| compound | space group | case | method | near-Fermi-level density of states (DOS, window half-width ≈ 0.4 eV) [states/eV per atom] |
|---|---|---|---|---|
| LiBa3Nb2O9 | P-3m1 | neutral O vacancy (next to 2 Nb), 45-atom cell | PBEsol | 0.514 |